Calculated properties

Compound  Space group  Theory  Remark  Hole mass (harmonic mean over directions) [m_e]
strontium mercury fluoride (SrHgF4)  P4/mmm  PBEsol  doubtful  2.252